Computed values

compound & space group & case & method & remark & result \\
\hline
amorphous InGaZnO4 & - & O atom (neighbours Ga at 1.82 Å (which has 4 O), Zn at 1.90 Å (4 O), Zn at 2.05 Å (4 O); 2.6 Å from the defect) at interstitial H (charge -1; as H on metal; nearest metals In at 1.8 Å, In at 1.9 Å, Ga at 3.1 Å, Ga at 3.2 Å and Zn at 3.4 Å) & r2SCAN ΔSCF & not checked against measurements; a learned potential made the glass; usually not the lowest form at this charge; includes a lasting rearrangement of the glass; without the cell's charged background, about 0.2 eV higher per unit of positive charge & E_B(O 1s) − ⟨E_B(O 1s, defect-free film)⟩ -0.12 eV \\
amorphous Al2O3 on β-Ga2O3(-201) & - & O atom (bonded to 1 H at 1.07 Å and 3 Ga at 1.92 to 2.09 Å; bonded to the added H; 3.7 Å into the β-Ga2O3 from the interface) at an O vacancy with added H (charge +3; 4.6 Å into the β-Ga2O3 from the interface) in a stack & r2SCAN ΔSCF on HSE06 geometries & atoms' shifts narrowly missed their lab check; one small model of the interface; the glass has partly ordered; includes a wider rearrangement of the stack; atoms move off their sites; the passivant doesn't stay bonded at the defect & O 1s core-level shift relative to the same atom in the defect-free structure 2.27 eV \\
monoclinic HfO2 & P21/c, #14 & complex of an O monovacancy and a Mg substitutional on Hf, charge -2, on the O site with 4 Hf at 2.14 to 2.25 Å, atom: O with 2 Hf at 1.99 to 2.07 Å and 1 Mg at 2.02 Å, 2.0 Å from the defect & r2SCAN ΔSCF & such values missed their lab check & O 1s XPS chemical shift vs. the equivalent site in the defect-free crystal -0.93 eV; O 1s core-level binding energy shift relative to the average over O sites in the perfect crystal -1.17 eV; initial-state term of ΔE_B(O 1s) (defective minus perfect crystal, same site) -0.99 eV; final-state contribution to the O 1s core-level shift relative to the same site in the perfect crystal 0.06 eV \\
dried amorphous SiO2 surface with strained, exposed Si and a free OH density of 1.4 nm⁻² & - & O atom (bonded to C, and to Si of the surface) of intact adsorbed butanal, areal coverage of 0.69 per square nanometer & HSE06 ΔSCF on r2SCAN+rVV10 geometries & not checked against measurements; one small patch, and a learned potential made the glass; the surface is metastable, as it has a lower form; at best metastable, as a reacted form is lower; less sure, as electrons probably drifted into a level that the hole pulls down & core-level O 1s binding-energy shift (relative to O bonded to C in gaseous butanal) 2.43 eV \\
a-InZnO (In:Zn = 1:3) & - & O atom (neighbours Zn at 1.84 Å (which has 4 O), Zn at 1.84 Å (4 O), In at 2.11 Å (4 O); H at 2.26 Å; 2.26 Å from the defect) at an O vacancy holding one H (charge -1; as H on metal; the missing O was bonded to 1 In and 3 Zn; nearest metals In at 1.4 Å, Zn at 1.8 Å, Zn at 2.1 Å, Zn at 2.7 Å and Zn at 3.3 Å) & HSE06 ΔSCF on r2SCAN geometries & not checked against measurements; a learned potential made the glass; it may ionize in a larger cell; metals trap two of the electrons, and in HSE06 such forms are almost never as stable as charge +1; without the cell's charged background, about 0.2 eV higher per unit of positive charge & E_B(O 1s) − ⟨E_B(O 1s, defect-free film)⟩ -1.26 eV \\
wurtzite AlN & - & complex of the H interstitial and an O substitutional on N, charge 0, atom: O with 4 Al at 1.86 to 2.02 Å, part of the defect & HSE06 ΔSCF on r2SCAN geometries & such values missed their lab check & O 1s core-level shift with respect to O_N in the +1 charge state -1.05 eV \\
amorphous Al2O3 with 7.2 F per nm² & - & O atom (bonded to H and C, and to Al of the surface) of intact adsorbed MeOH, coverage 0.90 per nm² & PBEsol ΔSCF on r2SCAN+rVV10 geometries & not checked against measurements; one small patch, and a learned potential made the glass; the surface is metastable, as it has a lower form & ΔBE(O 1s) vs. O bonded to H and C in MeOH(g) 2.24 eV \\